First-principles data

Within PBE bands matched to HSE06, with golden-rule ionisation and PBE phonon scattering in an energy-diffusion equation, 1.15 µm of Al3InAs4, doped to 1e15 cm⁻³ is found to have a field giving 10⁴ impact ionizations per hole per centimeter of 0.545 MV/cm.

0.5 µm of AlGaAs2, doped to 1e15 cm⁻³ was studied in PBE bands matched to HSE06, with golden-rule ionisation and PBE phonon scattering in an energy-diffusion equation, where its field giving 10⁴ impact ionizations per hole per centimeter equals 0.412 MV/cm.

Within PBE bands matched to HSE06, with golden-rule ionisation and PBE phonon scattering in an energy-diffusion equation, a 1-µm-thick Al4As3Sb layer doped at 1 × 10¹⁵ cm⁻³ is found to have a field giving 10⁴ impact ionizations per hole per centimeter of 0.551 MV/cm.

a 1-µm-thick Ga4AsP3 layer doped at 1 × 10¹⁵ cm⁻³ was studied in PBE bands matched to HSE06, with golden-rule ionisation and PBE phonon scattering in an energy-diffusion equation, where its field giving 10⁴ impact ionizations per hole per centimeter equals 0.443 MV/cm.

Within PBE bands matched to HSE06, with golden-rule ionisation and PBE phonon scattering in an energy-diffusion equation, a 1.05-µm-thick Al3GaAs3P layer doped at 1 × 10¹⁵ cm⁻³ is found to have a field giving 10⁴ impact ionizations per hole per centimeter of 0.548 MV/cm.